First-principles data

## CaMgO2 in P4/nmm
r²SCAN results
volume: 12.6 Å³/atom

## hexagonal Zr6BSi2 in P-62m, #189
r²SCAN results
volume: 18.7 Å³/atom

## ScRhIn5 in P4/mmm
GGA-PBEsol results
volume: 21.3 Å³/atom

## Fe4Ni5 in I4/mmm
r²SCAN+rVV10 results
volume: 11.1 Å³/atom